HSE06-D3(BJ)//r2SCAN+rVV10 predicts that the reaction AlH* + 2 F* → Al vacancy + AlHF2(g) at a top Al atom (originally bonded to 2 O and 2 F) on amorphous Al2O3 film surface carrying 7.2 fluorine atoms per nm² (1.11 nm² slab cell) (remark: not checked against measurements; one patch of a glass that a learned potential made; the surface is metastable, as it has a lower form) has a desorption energy (E_des) of the etch product of 3.03 eV.